Computed values

According to GGA-PBEsol, the (010) facet of monoclinic Pd2Cu2Sn [C2/m] (8.0 Å thin film) has a workfunction of 4.75 eV.